Calculated properties

scission of surface-bound RhCl(CO)2 into surface-bound RhCl(CO) and CO on Rh(211) predosed with H to 11.2 atoms/nm², slab cell with a surface area of 1.07 nm²; harmonic transition-state theory on RPBE//rev-vdW-DF2 (remark: the barrier may be too high, as the path starts above the reactants' lowest state; may be too fast, as any rise to the separated fragments isn't counted); log10 of the forward rate constant in s⁻¹ (200 °C): 9.2; log10 of the forward rate constant in s⁻¹ (300 °C): 9.8; log10 of the forward rate constant in s⁻¹ (400 °C): 10.3
cyclo[CH2CH2CH2CH2CH]* → cyclo[CH2CH2CH2CHCH]* + H* on the Al/Cu-terminated η2-CuAl(001) surface (axes b < c < a); harmonic transition-state theory on rev-vdW-DF2 (remark: this method missed its lab check on barriers); log10 of the forward rate constant in s⁻¹ (200 °C): 2.2; log10 of the forward rate constant in s⁻¹ (300 °C): 4.1; log10 of the forward rate constant in s⁻¹ (400 °C): 5.5; log10 of the backward rate constant in s⁻¹ (300 °C, per site at unit coverages): 4.8
reaction AlH3(N(CH3)3)* → AlH3* + N(CH3)3* on Al/Rh-terminated RhAl(110) precovered with 15.8 Al per nm², slab cell with a surface area of 1.01 nm²; harmonic transition-state theory on optB88-vdW//rev-vdW-DF2 (remark: the same calculation in rev-vdW-DF2 missed its lab check on clean surfaces' barriers; the surface itself rearranges; an adsorbed state may be short-lived; the barrier may be too high, as the path starts above the reactants' lowest state; may be too fast, as any rise to the separated fragments isn't counted); log10 of the forward rate constant in s⁻¹ (200 °C): 5.7; log10 of the forward rate constant in s⁻¹ (300 °C): 7.1; log10 of the forward rate constant in s⁻¹ (400 °C): 8.0
reaction Si3H8* → SiH3SiH2* + SiH3* on Si-terminated tetragonal MoSi2(112) precovered with 4.0 N(CH3)2 per nm², slab cell with a surface area of 1.24 nm²; harmonic transition-state theory on r2SCAN+rVV10//rev-vdW-DF2 (remark: the same calculation in rev-vdW-DF2 missed its lab check on clean surfaces' barriers; only an estimate, as no saddle converged); log10 of the forward rate constant in s⁻¹ (200 °C): -6.4; log10 of the forward rate constant in s⁻¹ (300 °C): -3.3; log10 of the forward rate constant in s⁻¹ (400 °C): -1.1; log10 of the reaction probability per collision from the gas (300 °C, if the layer doesn't block it): -16.4
the reaction CH3Br* → CH3* + Br* on Si-terminated Mo5Si3(110); harmonic transition-state theory on optB88-vdW//rev-vdW-DF2 (remark: the same calculation in rev-vdW-DF2 missed its lab check on barriers); log10 of the forward rate constant in s⁻¹ (200 °C): 11.4; log10 of the forward rate constant in s⁻¹ (300 °C): 11.9; log10 of the forward rate constant in s⁻¹ (400 °C): 12.2; log10 of the backward rate constant in s⁻¹ (300 °C, per site at unit coverages): -3.6; log10 of the reaction probability per collision from the gas (300 °C): 0.0
reaction ZrCp2Cl2* + Al(N(CH3)2)2* → ZrCp2Cl* + Al(N(CH3)2)2Cl* on Al-terminated D023-ZrAl3(110); harmonic transition-state theory on r2SCAN+rVV10//rev-vdW-DF2 (remark: the same calculation in rev-vdW-DF2 missed its lab check on barriers); log10 of the forward rate constant in s⁻¹ (200 °C, per site at unit coverages): 4.9; log10 of the forward rate constant in s⁻¹ (300 °C, per site at unit coverages): 6.0; log10 of the forward rate constant in s⁻¹ (400 °C, per site at unit coverages): 6.8; log10 of the backward rate constant in s⁻¹ (300 °C, per site at unit coverages): 1.5
the reaction N2H4* → NH2NH* + H* on Ru(10-15) precovered with 5.9 C2H5 per nm², 1.35 nm² cell; harmonic transition-state theory on optB88-vdW//rev-vdW-DF2 (remark: the same calculation in rev-vdW-DF2 missed its lab check on clean surfaces' barriers; the layer has a lower arrangement that the search missed; the barrier may be too high, as the path starts above the reactants' lowest state; the search may have missed a lower arrangement of the layer); log10 of the forward rate constant in s⁻¹ (200 °C): 4.7; log10 of the forward rate constant in s⁻¹ (300 °C): 6.0; log10 of the forward rate constant in s⁻¹ (400 °C): 6.9
surface reaction Ti(CH3)Cl3(ads) + Si(ads) → Ti(CH3)Cl2(ads) + SiCl(ads) on Si/Ti-terminated Ti5Si3(0001); harmonic transition-state theory on rev-vdW-DF2 (remark: this method missed its lab check on barriers; the program warned about an electronic state; the barrier may be too low, as DFT didn't follow the whole path); log10 of the forward rate constant in s⁻¹ (200 °C, per site at unit coverages): 4.8; log10 of the forward rate constant in s⁻¹ (300 °C, per site at unit coverages): 6.2; log10 of the forward rate constant in s⁻¹ (400 °C, per site at unit coverages): 7.2; log10 of the backward rate constant in s⁻¹ (300 °C, per site at unit coverages): 1.2